- F4In2Pb in I4/mmm, no. 139: LDA volume per atom 17 Å3/atom
- CoNi3Se4 in P-43m, no. 215, -1.5% (110) biaxial strain, out-of-plane dimension fixed: r²SCAN DOS near E_F (about ±0.2 eV) 0.616 states/eV per atom, DOS spin polarization near E_F 48.65 %, max. atomic spin moment m_s 1.629 Bohr magnetons, m_L (most magnetic element) 0.063 Bohr magnetons, E_strained − E_unstrained 3.309 meV atom⁻¹, average in-plane stress (σ_xx + σ_yy)/2 (tensile > 0) -1.942 GPa
- In3AlP2Sb2 in Amm2: r²SCAN computed bandgap 0.4 eV
- GdMn2Si2 in I4/mmm, no. 139, +1.6% (001) biaxial strain, out-of-plane dimension fixed: SevenNet-l3i5 (machine-learned potential) E_strained − E_unstrained 7.291 meV atom⁻¹, average in-plane stress (σ_xx + σ_yy)/2 (tensile > 0) 4.422 GPa